Computed values

| compound | symmetry | method | energy offset between the first and second valence bands [eV] |
|---|---|---|---|
| NaSm3SiS7 | P63, no. 173 | r²SCAN | 0.00 |
| NaGaSeS | I212121, no. 24 | r2SCAN+rVV10 | 0.47 |
| GeIrS | P21/c | r²SCAN | 0.48 |
| KTl(CN)4 | I41/a | r²SCAN | 0.00 |